Simulation summary

TM gives the (010) face of BaScCuSe3 (P21/m) (d_slab = 8.0 Å) (remark: doubtful: it includes the strain energy of another functional's geometry) a surface energy per unit area of 0.65 J m⁻².
PET-OMat-S (machine-learned potential) gives the (110) face of Sc2FeIn (P4/mmm) (d_slab = 9.0 Å) a surface energy per unit area of 1.31 J m⁻².
r2SCAN predicts that LiCa3SbO6 (R-3c) has a lattice parameter a of 9.387 angstrom and a c lattice constant of 10.82 angstrom.
optB88-vdW gives In5N2P3 (Cm) (remark: doubtful: it includes the strain energy of another functional's geometry) an E_form of -0.10 eV atom⁻¹.